Computed values

According to r2SCAN+rVV10, Ac2O2Te (space group I4/mmm) has a density-of-states mass of the electrons of 0.48 mₑ, an electron mass in the lightest direction of 0.34 mₑ, an electron mass in the heaviest direction of 1.17 mₑ, an electrons' distance to the next band at their edge of 0.40 eV, a density-of-states mass of the holes of 4.06 mₑ and a hole mass in the lightest direction of 0.44 mₑ. At the DFT-r2SCAN level, AlAsO<sub>4</sub> (aluminum arsenate) (space group I4<sub>1</sub>md, no. 109) shows a density-of-states mass of the electrons of 0.35 mₑ, an electron mass in the lightest direction of 0.33 mₑ, an electron mass in the heaviest direction of 0.37 mₑ, an electrons' distance to the next band at their edge of 2.91 eV, a density-of-states mass of the holes of 1.42 mₑ and a hole mass in the lightest direction of 1.26 mₑ. According to r2SCAN+rVV10, InOBr (space group Pmmn) has a density-of-states mass of the electrons of 0.284 mₑ, an electron mass in the lightest direction of 0.249 mₑ, an electron mass in the heaviest direction of 0.315 mₑ, an electrons' distance to the next band at their edge of 2.63 eV, a density-of-states mass of the holes of 5.109 mₑ and a hole mass in the lightest direction of 0.577 mₑ. At the DFT-r2SCAN level, K<sub>2</sub>ZrO<sub>3</sub> (potassium zirconate) (space group C2/m, no. 12) shows a density-of-states mass of the electrons of 1.21 mₑ, an electron mass in the lightest direction of 0.87 mₑ, an electron mass in the heaviest direction of 1.42 mₑ, an electrons' distance to the next band at their edge of 0.55 eV, a density-of-states mass of the holes of 2.38 mₑ and a hole mass in the lightest direction of 1.58 mₑ. According to r2SCAN+rVV10, Li<sub>2</sub>CaS<sub>2</sub> (space group P-3m1, no. 164) has a density-of-states mass of the electrons of 3.49 mₑ, an electron mass in the lightest direction of 0.51 mₑ, an electron mass in the heaviest direction of 3.65 mₑ, an electrons' distance to the next band at their edge of 2.03 eV, a density-of-states mass of the holes of 1.97 mₑ and a hole mass in the lightest direction of 0.89 mₑ. At the r2SCAN+D4 level, alpha-mercurous molybdate shows a density-of-states mass of the electrons of 2.29 mₑ, an electrons' least distance to the next band, among the states near their edge of 0.00 eV, an electron mass in the lightest direction of 0.26 mₑ, an electron mass in the heaviest direction of 3.62 mₑ, an electrons' distance to the next band at their edge of 0.34 eV and a density-of-states mass of the holes of 1.10 mₑ. According to DFT-r2SCAN, AgBr (silver bromide) (space group P4/nmm, no. 129) has a density-of-states mass of the electrons of 0.26 mₑ, an electron mass in the lightest direction of 0.26 mₑ, an electron mass in the heaviest direction of 0.30 mₑ, an electrons' distance to the next band at their edge of 4.11 eV, a density-of-states mass of the holes of 1.95 mₑ and a hole mass in the lightest direction of 1.23 mₑ. Experiment gives AgBr (Fm-3m) a hole mass of 0.79 m_e (single crystal, polaron mass; one of two values from band anisotropy, cyclotron resonance). Experiment gives AgBr (phase not stated) an electron mass of 0.2897 m_e (polaron mass, at 5 K or lower, cyclotron resonance). At the DFT-r2SCAN level, RbKP<sub>3</sub> (space group Fmmm, no. 69) shows a density-of-states mass of the electrons of 1.071 mₑ, an electron mass in the lightest direction of 0.37 mₑ, an electron mass in the heaviest direction of 2.20 mₑ, an electrons' distance to the next band at their edge of 0.38 eV, a density-of-states mass of the holes of 0.825 mₑ and a hole mass in the lightest direction of 0.517 mₑ. At the r2SCAN+rVV10 level, Ag<sub>2</sub>HgSI<sub>2</sub> (space group Cmc2<sub>1</sub>, no. 36) shows a density-of-states mass of the electrons of 0.27 mₑ, an electron mass in the lightest direction of 0.24 mₑ, an electron mass in the heaviest direction of 0.34 mₑ, an electrons' distance to the next band at their edge of 1.13 eV, a density-of-states mass of the holes of 2.10 mₑ and a hole mass in the lightest direction of 1.29 mₑ. At the DFT-r2SCAN level, Tl<sub>3</sub>VO<sub>4</sub> (thallium(I) orthovanadate) (space group P6<sub>3</sub>, no. 173) shows a density-of-states mass of the electrons of 2.92 mₑ, an electron mass in the lightest direction of 0.75 mₑ, an electron mass in the heaviest direction of 1.07 mₑ, an electrons' distance to the next band at their edge of 0.31 eV, a density-of-states mass of the holes of 5.14 mₑ and a hole mass in the lightest direction of 0.77 mₑ. At the DFT-r2SCAN level, Li7BiO6 (space group R3m) shows a density-of-states mass of the electrons of 0.54 mₑ, an electron mass in the lightest direction of 0.55 mₑ, an electron mass in the heaviest direction of 0.55 mₑ, an electrons' distance to the next band at their edge of 3.47 eV, a density-of-states mass of the holes of 2.34 mₑ and a hole mass in the lightest direction of 1.53 mₑ. According to r2SCAN+rVV10, InGa2AlSb4 (space group Pmn21) has a density-of-states mass of the electrons of 0.24 mₑ, an electron mass in the lightest direction of 0.09 mₑ, an electron mass in the heaviest direction of 0.59 mₑ, an electrons' distance to the next band at their edge of 0.02 eV, a density-of-states mass of the holes of 0.46 mₑ and a hole mass in the lightest direction of 0.14 mₑ. According to r2SCAN+rVV10, Na<sub>2</sub>SrSbH (space group P4<sub>2</sub>/mmc, no. 131) has a density-of-states mass of the electrons of 0.38 mₑ, an electron mass in the lightest direction of 0.32 mₑ, an electron mass in the heaviest direction of 0.56 mₑ, an electrons' distance to the next band at their edge of 0.81 eV, a density-of-states mass of the holes of 1.22 mₑ and a hole mass in the lightest direction of 0.33 mₑ. According to DFT-r2SCAN, As<sub>2</sub>PTe<sub>3</sub>I<sub>3</sub> (space group P31m, no. 157) has a density-of-states mass of the electrons of 1.96 mₑ, an electron mass in the lightest direction of 0.40 mₑ, an electron mass in the heaviest direction of 0.65 mₑ, an electrons' distance to the next band at their edge of 0.66 eV, a density-of-states mass of the holes of 2.69 mₑ and a hole mass in the lightest direction of 0.49 mₑ. At the DFT-r2SCAN level, α-tin monoxide (space group P4/nmm, no. 129) shows a density-of-states mass of the electrons of 0.48 mₑ, an electron mass in the lightest direction of 0.22 mₑ, an electron mass in the heaviest direction of 0.43 mₑ, an electrons' distance to the next band at their edge of 0.00 eV, a density-of-states mass of the holes of 2.31 mₑ and a hole mass in the lightest direction of 0.75 mₑ. According to DFT-r2SCAN, GaAlO3 (space group R-3) has a density-of-states mass of the electrons of 0.35 mₑ, an electron mass in the lightest direction of 0.34 mₑ, an electron mass in the heaviest direction of 0.36 mₑ, an electrons' distance to the next band at their edge of 2.90 eV, a density-of-states mass of the holes of 7.10 mₑ and a hole mass in the lightest direction of 1.95 mₑ. At the r2SCAN+rVV10 level, Ba<sub>3</sub>(BO<sub>3</sub>)<sub>2</sub> (barium orthoborate) (space group R-3c, no. 167) shows a density-of-states mass of the electrons of 0.99 mₑ, an electron mass in the lightest direction of 0.53 mₑ, an electron mass in the heaviest direction of 1.37 mₑ, an electrons' distance to the next band at their edge of 0.33 eV, a density-of-states mass of the holes of 27.12 mₑ and a hole mass in the lightest direction of 12.87 mₑ. At the DFT-r2SCAN level, BeGa<sub>2</sub>O<sub>4</sub> (space group P2<sub>1</sub>/m, no. 11) shows a density-of-states mass of the electrons of 0.37 mₑ, an electron mass in the lightest direction of 0.36 mₑ, an electron mass in the heaviest direction of 0.41 mₑ, an electrons' distance to the next band at their edge of 2.16 eV, a density-of-states mass of the holes of 6.76 mₑ and a hole mass in the lightest direction of 2.23 mₑ. At the r2SCAN+rVV10 level, PtO<sub>2</sub> (platinum dioxide) (space group R-3m, no. 166) shows a density-of-states mass of the electrons of 3.272 mₑ, an electron mass in the lightest direction of 0.886 mₑ, an electron mass in the heaviest direction of 1.158 mₑ, an electrons' distance to the next band at their edge of 1.64 eV, a density-of-states mass of the holes of 6.95 mₑ and a hole mass in the lightest direction of 2.078 mₑ. At the r2SCAN+rVV10 level, rock-salt lead sulfide shows a density-of-states mass of the electrons of 0.45 mₑ, an electron mass in the lightest direction of 0.19 mₑ, an electron mass in the heaviest direction of 0.19 mₑ, an electrons' distance to the next band at their edge of 1.58 eV, a density-of-states mass of the holes of 0.39 mₑ and a hole mass in the lightest direction of 0.16 mₑ. When it is measured, the electron mass is 0.16 m_e (halite, density-of-states) and the hole mass is 0.1 m_e. At the r2SCAN+D4 level, 2H-molybdenum diselenide (space group P6<sub>3</sub>/mmc, no. 194) shows a density-of-states mass of the electrons of 3.56 mₑ, an electrons' least distance to the next band, among the states near their edge of 0.00 eV, an electron mass in the lightest direction of 0.62 mₑ, an electron mass in the heaviest direction of 1.27 mₑ, an electrons' distance to the next band at their edge of 0.69 eV and a density-of-states mass of the holes of 0.91 mₑ. As measured, MoSe2 (P63/mmc) has an electron mass of 0.8 m_e (monolayer). At the r2SCAN+D4 level, ZrNbS<sub>6</sub> (space group Pm, no. 6) shows a density-of-states mass of the electrons of 1.37 mₑ, an electrons' least distance to the next band, among the states near their edge of 0.77 eV, an electron mass in the lightest direction of 0.33 mₑ, an electron mass in the heaviest direction of 3.78 mₑ, an electrons' distance to the next band at their edge of 1.39 eV and a density-of-states mass of the holes of 8.68 mₑ. At the r2SCAN+rVV10 level, Bi<sub>3</sub>O<sub>2</sub>SI<sub>3</sub> (space group P4mm, no. 99) shows a density-of-states mass of the electrons of 0.49 mₑ, an electron mass in the lightest direction of 0.21 mₑ, an electron mass in the heaviest direction of 8.22 mₑ, an electrons' distance to the next band at their edge of 0.85 eV, a density-of-states mass of the holes of 2.81 mₑ and a hole mass in the lightest direction of 0.35 mₑ. At the r2SCAN+D4 level, AlGeTe3 (space group P-31m) shows a density-of-states mass of the electrons of 0.80 mₑ, an electrons' least distance to the next band, among the states near their edge of 0.01 eV, an electron mass in the lightest direction of 0.29 mₑ, an electron mass in the heaviest direction of 0.83 mₑ, an electrons' distance to the next band at their edge of 0.41 eV and a density-of-states mass of the holes of 4.35 mₑ.